First-principles data

| Crystal | Space group | System | Method | non-dissociative H₂ adsorption energy for structures optimised and evaluated with a machine-learning interatomic potential [eV] |
|---|---|---|---|---|
| ordered Hf₀.₅Zr₀.₅Ge | Pmn2₁ | (120)-oriented surface | PET-MAD | -0.42 |
| NiRh2Sb3Te3 | Pmn21 | (110) surface | PET-MAD | -0.14 |
| Hf₂Ge₃Sb | Cmcm | (001)-oriented surface | PET-MAD | -0.41 |